Computed values

At the r2SCAN-L level, Zn2AlIr6Nb3Ca3 in F222 (remark: doubtful: it includes the strain energy of another functional's geometry) shows a mixing enthalpy with respect to I-4m2 CaNbIr2Al and I-4m2 CaNbIr2Zn of -6.280 meV atom⁻¹.

At the LDA level, ZnAl2Ir6Nb3Ca3 in F222 (remark: doubtful: it includes the strain energy of another functional's geometry) shows a mixing enthalpy with respect to I-4m2 CaNbIr2Al and I-4m2 CaNbIr2Zn of -4.712 meV atom⁻¹.